Computed values

B1 YP, r2SCAN-optimized geometry | HSE06 hybrid DFT (remark: its Fermi surface is small, so slight doping could change this greatly) | ballistic conductance per unit area across the (001) plane 0.0469 ×10¹⁵ S/m² | ballistic conductance per unit area across the (110) plane 0.0481 ×10¹⁵ S/m² | ballistic conductance per unit area across the (111) plane 0.0487 ×10¹⁵ S/m²
BAs in F-43m, Be on B's site at the coherent twin boundary on (111), a rotation twin, charge -1, relative to its site in the bulk on the polar fault's lower-energy side | r²SCAN (VASP) (remark: not checked against measurements; uncertain by about 0.005 eV from the potential step across the fault) | E_site (hexagonal stacking, 1.1 Å from the fault midplane toward the anion face) -0.013 eV | site energy at 1.7 Å from the fault center toward the cation face (cubic stacking) -0.027 eV | site energy at 3.8 Å from the fault center toward the anion face (cubic stacking) 0.031 eV | site energy at 4.5 Å from the fault center toward the cation face (cubic stacking) 0.005 eV | site energy at 6.6 Å from the fault center toward the anion face (cubic stacking) 0.027 eV
orthorhombic HfZrO4 in Cmmm, Co_Zr | r2SCAN meta-GGA | d_min(Co–O), q = -3 2.14 angstrom | displacement of Co from the lattice site in charge state -3 0.00 angstrom
a-InGaZnO4, H atom (neighbours Zn at 1.71 Å (which has 4 O), In at 2.21 Å (5 O); nearest O at 2.57 and 2.63 Å) with the most spin in its sphere at interstitial H (charge 0; as H on metal; nearest metals Zn at 1.7 Å, In at 2.2 Å, Ga at 2.7 Å, Ga at 3.1 Å and Ga at 3.2 Å) | HSE06 on r²SCAN geometries (remark: a learned potential made the glass; the structure isn't a minimum in HSE06; this form is never the stable one in HSE06) | s-orbital spin population in the atom's PAW sphere 0.215 electrons
gaseous Ge2H6, name: digermane | ωB97M-V//ωB97X-D3(BJ) | cation relaxation energy (E_relaxed − E_neutral geometry) -0.99 eV
gaseous ZrF4(CO)⁺, doublet, in loosely held pieces, cation of: carbonyltetrafluorozirconium | ωB97X-D3(BJ) (remark: DFT may falsely share the charge between the ion's pieces) | minimum internuclear distance r_min(Zr–F) 1.857 angstrom | Zr–C interatomic distance 3.634 angstrom
dissociation of adsorbed BHF into adsorbed BH and F on Mo(111) | optB88-vdW//rev-vdW-DF2 (remark: not checked against measurements) | ΔE_rxn (species adsorbed separately) -0.38 eV
H + CrO2Cl2 → HCl + CrO2Cl (abstraction, gas phase) | ωB97M-V//ωB97X-D3(BJ) | ratio of the Eckart tunneling-corrected to the uncorrected rate constant for the highest TS at 100 °C 3.9 | ratio of the Eckart tunneling-corrected to the uncorrected rate constant for the highest TS at 200 °C 2.3 | ratio of the Eckart tunneling-corrected to the uncorrected rate constant for the highest TS at 300 °C 1.8 | ratio of the Eckart tunneling-corrected to the uncorrected rate constant for the highest TS at 400 °C 1.5
interstitial Ir solute atom in hydrogenated amorphous silicon carbonitride SiCN:H (39% H), defect charge +1, E_F at mid-gap, mean over cells (lowest-energy site in each) | r²SCAN+rVV10 on r²SCAN geometries (remark: not checked against measurements; the glass is a bond-switching model; the glass settled further in some cells) | solution energy relative to bulk Ir 2.27 eV | solution energy (atomic Ir reference) -5.30 eV
free-standing (110) slab of monoclinic (P21/c) HfO2 with 8 cation layers, H2O adsorbed on both faces, 2 per 38 Å² on each | one-shot HSE06 on r²SCAN+rVV10 orbitals and geometries (remark: not checked against measurements; sensitive to the arrangement of H; the k-mesh can miss a band edge) | IP (average of both sides) 6.51 eV | electron affinity averaged over both surfaces 0.74 eV | theoretical band gap (counting any surface states) 5.76 eV
He–Pd pair (neutral atoms, isolated), ΔE = E_pair − ΣE_atom, lowest electronic state identified | scalar-relativistic ωB97M-V (remark: not checked against measurements) | energy relative to the separated atoms at R = 0.7 Å 65.80 eV | energy relative to the separated atoms at R = 0.8 Å 39.56 eV | energy relative to the separated atoms at R = 0.9 Å 24.07 eV | energy relative to the separated atoms at R = 1 Å 14.63 eV | energy relative to the separated atoms at R = 1.1 Å 8.818 eV | energy relative to the separated atoms at R = 1.2 Å 5.253 eV
an isolated pair of neutral K and Re atoms, lowest electronic state found, relative to the separate atoms | scalar-relativistic r²SCAN (remark: not checked against measurements) | energy relative to the separated atoms at R = 0.7 Å 616.8 eV | energy relative to the separated atoms at R = 0.8 Å 370.4 eV | energy relative to the separated atoms at R = 0.9 Å 227.2 eV